Q: What does PBEsol ΔSCF on r2SCAN+rVV10 geometries give for a surface Al atom (bonded to 3 O, and to Cl of the adsorbate; 0.3 Å above the adsorbate-free surface's top heavy atom; one of 3 alike) beside intact adsorbed InCl3 on pristine α-Al₂O₃(0001) (0.73 nm⁻² coverage) (remark: its lab check passed, but had no case like this)?
A: The Al 2p3/2 chemical shift referenced to the substrate's own Al 2p3/2 line is 0.45 eV.